{"formula": "GaCoGe", "sg": "P4/nmm, No. 129", "case": "(100) face, film thickness 9.8 Å", "xc": "DFT (PBEsol)", "density of states within about 0.2 eV of the Fermi level [states/eV per atom]": 0.508, "largest spin moment on one atom [μB]": 0.000}
{"formula": "InAu4Sc2Mg", "sg": "R-3m, No. 166", "case": "(11-20) face, film thickness 11.7 Å", "xc": "hybrid DFT (HSE06)", "density of states within about 0.2 eV of the Fermi level [states/eV per atom]": 0.412}